Calculated properties

- Ta4Pt5Pd (#123): DFT-PBEsol calculated energy gap 0.00 eV